First-principles data

According to DFT-r2SCAN, GeSi₁₁ (space group #115) (+1.2% (001) biaxial strain) has a volume of 20.6 Å³/atom.
At the GFN1-xTB (tight binding) level, PbSi5N8 (space group R-3m) (+0.75% biaxial strain in the (0001) plane) shows an energy relative to the unstrained cell of 1.579 meV/atom and a mean in-plane stress, positive in tension of 3.397 GPa.
According to HSE06@PBE, MgGeO₂ (space group #99) (P = 6 GPa) has a calculated band gap of 2.10 eV.
At the vdW-DF-cx level, TiNbRu₄IrAl₃ (space group #38) (-1.5% (100) biaxial strain) (remark: doubtful) shows a density of states within about 0.2 eV of the Fermi level of 0.397 states/eV per atom.